First-principles data

formula & space group & functional & result \\
\hline
PaCu4Al2 & I4/mmm & r2SCAN meta-GGA & copper electric field gradient (Vzz) 1.35 ×10²¹ V/m²; (Vxx − Vyy)/Vzz at the Cu site 0.07; magnitude of the Cu quadrupole coupling constant 7.17 MHz; highest-frequency Cu NQR line 3.59 MHz; aluminum electric field gradient (Vzz) 0.00 ×10²¹ V/m² \\
TlAgB2Cl8 & R-3 & r2SCAN+rVV10 & thallium electric field gradient (Vzz) -1.11 ×10²¹ V/m²; (Vxx − Vyy)/Vzz at the Tl site 0.00; silver electric field gradient (Vzz) -1.33 ×10²¹ V/m²; (Vxx − Vyy)/Vzz at the Ag site 0.00; boron electric field gradient (Vzz) -0.125 ×10²¹ V/m²; (Vxx − Vyy)/Vzz at the B site 0.00 \\
LaYPd4Sn2 & P-6m2, hexagonal & r2SCAN meta-GGA & tin electric field gradient (Vzz) 14.2 ×10²¹ V/m²; (Vxx − Vyy)/Vzz at the Sn site 0.00 \\
Cs3In2Sb3 & Cmcm, orthorhombic & r2SCAN+rVV10 & indium electric field gradient (Vzz) 3.39 ×10²¹ V/m²; (Vxx − Vyy)/Vzz at the In site 0.75; magnitude of the In quadrupole coupling constant 63.3 MHz; highest-frequency In NQR line 10.1 MHz \\
PdIn & P213, cubic & r2SCAN meta-GGA & palladium electric field gradient (Vzz) 0.56 ×10²¹ V/m²; (Vxx − Vyy)/Vzz at the Pd site 0.00; magnitude of the Pd quadrupole coupling constant 8.97 MHz; highest-frequency Pd NQR line 2.69 MHz; indium electric field gradient (Vzz) -8.60 ×10²¹ V/m²; (Vxx − Vyy)/Vzz at the In site 0.00 \\
K2LiCoCl6 & P-3m1, trigonal & r2SCAN+U+rVV10 & chlorine electric field gradient (Vzz) 16.6 ×10²¹ V/m²; (Vxx − Vyy)/Vzz at the Cl site 0.11; magnitude of the Cl quadrupole coupling constant 32.8 MHz; highest-frequency Cl NQR line 16.4 MHz \\
CuNi2S4 & Cmmm, orthorhombic & r2SCAN meta-GGA & copper electric field gradient (Vzz) -1.26 ×10²¹ V/m²; (Vxx − Vyy)/Vzz at the Cu site 0.30; magnitude of the Cu quadrupole coupling constant 6.69 MHz; highest-frequency Cu NQR line 3.40 MHz \\
ZrCuGeAs & P4/nmm, tetragonal & r2SCAN meta-GGA & zirconium electric field gradient (Vzz) -0.11 ×10²¹ V/m²; (Vxx − Vyy)/Vzz at the Zr site 0.00; magnitude of the Zr quadrupole coupling constant 0.466 MHz; highest-frequency Zr NQR line 0.140 MHz; copper electric field gradient (Vzz) 0.77 ×10²¹ V/m²; (Vxx − Vyy)/Vzz at the Cu site 0.00 \\
Ni12B5As & Immm, orthorhombic & r2SCAN meta-GGA & arsenic electric field gradient (Vzz) -5.79 ×10²¹ V/m²; (Vxx − Vyy)/Vzz at the As site 0.46; magnitude of the As quadrupole coupling constant 43.5 MHz; highest-frequency As NQR line 22.5 MHz \\
Cu3Ru4O12 & Im-3 & r2SCAN+U & copper electric field gradient (Vzz) -9.16 ×10²¹ V/m²; (Vxx − Vyy)/Vzz at the Cu site 0.04; magnitude of the Cu quadrupole coupling constant 48.7 MHz; highest-frequency Cu NQR line 24.4 MHz; ruthenium electric field gradient (Vzz) -0.93 ×10²¹ V/m²; (Vxx − Vyy)/Vzz at the Ru site 0.00 \\
NbCoRh & Cmcm, orthorhombic & r2SCAN meta-GGA & niobium electric field gradient (Vzz) -2.30 ×10²¹ V/m²; (Vxx − Vyy)/Vzz at the Nb site 0.43; magnitude of the Nb quadrupole coupling constant 17.8 MHz; highest-frequency Nb NQR line 2.92 MHz; cobalt electric field gradient (Vzz) -0.58 ×10²¹ V/m²; (Vxx − Vyy)/Vzz at the Co site 0.70 \\
LaAu4Ga2Al & R-3m, rhombohedral & r2SCAN meta-GGA & gallium electric field gradient (Vzz) 6.79 ×10²¹ V/m²; (Vxx − Vyy)/Vzz at the Ga site 0.00; magnitude of the Ga quadrupole coupling constant 28.1 MHz; highest-frequency Ga NQR line 14.0 MHz; aluminum electric field gradient (Vzz) 0.45 ×10²¹ V/m²; (Vxx − Vyy)/Vzz at the Al site 0.00 \\
ZrZnGa & P63/mmc, hexagonal & r2SCAN meta-GGA & zirconium electric field gradient (Vzz) -9.73 ×10²¹ V/m²; (Vxx − Vyy)/Vzz at the Zr site 0.00; magnitude of the Zr quadrupole coupling constant 41.4 MHz; highest-frequency Zr NQR line 12.4 MHz; zinc electric field gradient (Vzz) 3.44 ×10²¹ V/m²; (Vxx − Vyy)/Vzz at the Zn site 0.00 \\
Sr3NiRhO6 & R-3c, rhombohedral & r2SCAN+U & strontium electric field gradient (Vzz) 4.09 ×10²¹ V/m²; (Vxx − Vyy)/Vzz at the Sr site 0.70; magnitude of the Sr quadrupole coupling constant 30.2 MHz; highest-frequency Sr NQR line 4.82 MHz; nickel electric field gradient (Vzz) 5.44 ×10²¹ V/m²; (Vxx − Vyy)/Vzz at the Ni site 0.41 \\
Mg4Ag2Zn2Ga & P-1, triclinic & r2SCAN meta-GGA & gallium electric field gradient (Vzz) 4.17 ×10²¹ V/m²; (Vxx − Vyy)/Vzz at the Ga site 0.90; magnitude of the Ga quadrupole coupling constant 17.2 MHz; highest-frequency Ga NQR line 9.71 MHz \\
SrLa5Zn4 & P4/mmm, tetragonal & r2SCAN meta-GGA & strontium electric field gradient (Vzz) -2.12 ×10²¹ V/m²; (Vxx − Vyy)/Vzz at the Sr site 0.00; magnitude of the Sr quadrupole coupling constant 15.6 MHz; highest-frequency Sr NQR line 2.60 MHz \\
Cs5SbS4Br2 & Amm2, orthorhombic & r2SCAN+rVV10 & antimony electric field gradient (Vzz) 1.10 ×10²¹ V/m²; (Vxx − Vyy)/Vzz at the Sb site 0.83; magnitude of the Sb quadrupole coupling constant 14.4 MHz; highest-frequency Sb NQR line 3.92 MHz; bromine electric field gradient (Vzz) -3.67 ×10²¹ V/m²; (Vxx − Vyy)/Vzz at the Br site 0.13 \\
Sc2WFe5B2 & P4/mbm, tetragonal & r2SCAN meta-GGA & scandium electric field gradient (Vzz) 3.37 ×10²¹ V/m²; (Vxx − Vyy)/Vzz at the Sc site 0.44; magnitude of the Sc quadrupole coupling constant 17.9 MHz; highest-frequency Sc NQR line 3.76 MHz; tungsten electric field gradient (Vzz) 3.96 ×10²¹ V/m²; (Vxx − Vyy)/Vzz at the W site 0.00 \\
Cs2TlScI6 & R-3, rhombohedral & r2SCAN+rVV10 & scandium electric field gradient (Vzz) 0.195 ×10²¹ V/m²; (Vxx − Vyy)/Vzz at the Sc site 0.00; magnitude of the Sc quadrupole coupling constant 1.04 MHz; highest-frequency Sc NQR line 0.222 MHz; iodine electric field gradient (Vzz) 22.0 ×10²¹ V/m²; (Vxx − Vyy)/Vzz at the I site 0.11 \\
SrAgSn2 & Cmcm & r2SCAN meta-GGA & tin electric field gradient (Vzz) 10.3 ×10²¹ V/m²; (Vxx − Vyy)/Vzz at the Sn site 0.88 \\
MgHf2Zr3 & P4/mmm, tetragonal & r2SCAN meta-GGA & magnesium electric field gradient (Vzz) -1.20 ×10²¹ V/m²; (Vxx − Vyy)/Vzz at the Mg site 0.00; magnitude of the Mg quadrupole coupling constant 5.79 MHz; highest-frequency Mg NQR line 1.74 MHz \\
Y3Pt4Ga2 & C2/m & r2SCAN meta-GGA & gallium electric field gradient (Vzz) 9.84 ×10²¹ V/m²; (Vxx − Vyy)/Vzz at the Ga site 0.19; magnitude of the Ga quadrupole coupling constant 40.7 MHz; highest-frequency Ga NQR line 20.5 MHz \\
SrThAs2 & R-3m & r2SCAN+rVV10 & strontium electric field gradient (Vzz) -1.44 ×10²¹ V/m²; (Vxx − Vyy)/Vzz at the Sr site 0.00; magnitude of the Sr quadrupole coupling constant 10.6 MHz; highest-frequency Sr NQR line 1.77 MHz; thorium electric field gradient (Vzz) 6.28 ×10²¹ V/m²; (Vxx − Vyy)/Vzz at the Th site 0.00 \\
Cu2RhSn & P4/mmm & r2SCAN meta-GGA & copper electric field gradient (Vzz) -4.50 ×10²¹ V/m²; (Vxx − Vyy)/Vzz at the Cu site 0.58; magnitude of the Cu quadrupole coupling constant 23.9 MHz; highest-frequency Cu NQR line 12.6 MHz; rhodium electric field gradient (Vzz) -6.02 ×10²¹ V/m²; (Vxx − Vyy)/Vzz at the Rh site 0.00 \\